First-principles data

Ge(100)-(2×1), with one H on each dimer atom, etch step (*Ge)2(*GeH)Ge(OH) + HF(g) → (*Ge)2GeF(OH) + *GeH2 (HF breaking the Ge-Ge dimer bond), 1.28 nm² cell by transition-state theory on HSE06-D3(BJ)//r²SCAN+rVV10 (remark: r2SCAN+rVV10 missed its lab check on barriers) → log₁₀ of the barrier-crossing rate (s⁻¹ per free site) from the gas phase at 25 °C and 1 Torr -13.8, log₁₀ of the barrier-crossing rate (s⁻¹ per free site) from the gas phase at 250 °C and 1 Torr -6.7, log₁₀ of the barrier-crossing rate (s⁻¹ per free site) from the gas phase at 600 °C and 1 Torr -2.8, common logarithm of the rate coefficient in s⁻¹ for crossing the barrier from the adsorbed state at 25 °C -13.1, common logarithm of the rate coefficient in s⁻¹ for crossing the barrier from the adsorbed state at 250 °C -1.9, common logarithm of the rate coefficient in s⁻¹ for crossing the barrier from the adsorbed state at 600 °C 4.0
α-cristobalite SiO2(101) with 4.9 Q3 silanols (single Si-OH) per nm², reaction O-Cr(C5H5)* + H2O → O-Cr(OH)* + CpH (co-reactant's ligand exchange; following O-H* + CrCp2 → O-Cr(C5H5)* + CpH; the grafted Cr is bonded to one O and one OH of the surface), 1.63 nm² cell by transition-state theory on HSE06-D3(BJ)//r²SCAN+rVV10 (remark: r2SCAN+rVV10 missed its lab check on barriers; a lower path may exist; the products lie above the transition state) → log10 r (r in s⁻¹ per free site), from the gas phase at 1 Torr and 100 °C -1.7, log10 r (r in s⁻¹ per free site), from the gas phase at 1 Torr and 200 °C -1.2, log10 r (r in s⁻¹ per free site), from the gas phase at 1 Torr and 300 °C -0.8, log10 r (r in s⁻¹ per free site), from the gas phase at 1 Torr and 400 °C -0.6, log10 of the rate coefficient in s⁻¹ for crossing the barrier out of the adsorbed state at 100 °C -0.7, log10 of the rate coefficient in s⁻¹ for crossing the barrier out of the adsorbed state at 200 °C 2.0
Si(100)-(2×1) with a monolayer of hydrogen (one H on every dimerized Si), reaction Si-H* + SiH3Me → Si-SiH2Me* + H2 (ligand exchange on a hydrogen-ended surface), 1.18 nm² cell by transition-state theory on HSE06-D3(BJ)//r²SCAN+rVV10 (remark: not checked against measurements; a lower path may exist) → log10 of the barrier-crossing rate in s⁻¹ per vacant site from the gas phase at 100 °C and 1 Torr -25.5, log10 of the barrier-crossing rate in s⁻¹ per vacant site from the gas phase at 200 °C and 1 Torr -19.7, log10 of the barrier-crossing rate in s⁻¹ per vacant site from the gas phase at 300 °C and 1 Torr -15.8, log10 of the barrier-crossing rate in s⁻¹ per vacant site from the gas phase at 400 °C and 1 Torr -13.1, common logarithm of the rate coefficient in s⁻¹ for reaction from the adsorbed state at T = 100 °C -19.9, common logarithm of the rate coefficient in s⁻¹ for reaction from the adsorbed state at T = 200 °C -13.3
β-Si3N4(0001) with F and NH coverages of 6.0 and 6.0 nm⁻², respectively, ligand transfer F* + SOCl2 → Cl* + SOFCl, which hands Cl to a top Si atom (originally bonded to 3 N and 1 F), 1.50 nm² cell by transition-state theory on HSE06-D3(BJ)//r²SCAN+rVV10 (remark: r2SCAN+rVV10 missed its lab check on barriers; a lower path may exist) → log10 r (r in s⁻¹ per free site) from the gas phase at 1 Torr, 150 °C -28.4, log10 r (r in s⁻¹ per free site) from the gas phase at 1 Torr, 250 °C -22.8, log10 r (r in s⁻¹ per free site) from the gas phase at 1 Torr, 350 °C -19.1, log10 of the unimolecular rate constant in s⁻¹ at 150 °C, adsorbed state to transition state -22.1, log10 of the unimolecular rate constant in s⁻¹ at 250 °C, adsorbed state to transition state -15.6, log10 of the unimolecular rate constant in s⁻¹ at 350 °C, adsorbed state to transition state -11.2